Simulation summary

Crystal	Space group	Case	Theory	Remark	Result
tetragonal RhAl<sub>5</sub>	I4/mcm, tetragonal	Ag replacing Rh, x_Ag = 25%	DFT-r2SCAN	-	unit-cell edge length a 6.410 Å; c 9.788 Å; average distance from the dopant site to its 10 nearest neighbors 2.683 Å; change in cell volume per atom 1.965 %
tetragonal Mg<sub>5</sub>Pd<sub>4</sub>Ni	P4/mmm, tetragonal	Co replacing Pd (next to 8 Mg, 1 Ni and 5 Pd), on 1 of 16 sublattice sites	DFT-PBEsol	doubtful: it relaxed to a cell whose proportions differ from the given one's by over 8%	mean density of states in a window of roughly ±0.4 eV centred on E<sub>F</sub> 0.374 states/eV per atom
Ti2MoPd	Fm-3m	(110) surface, 6.6 Å film	DFT-HSE06	-	mean density of states in a window of roughly ±0.2 eV centred on E<sub>F</sub> 0.569 states/eV per atom
D022 titanium trialuminide	I4/mmm, tetragonal	Hg replacing Al (site 1 of 2), on 1 of 27 sublattice sites	mBEEF	-	mean density of states in a window of roughly ±0.4 eV centred on E<sub>F</sub> 0.475 states/eV per atom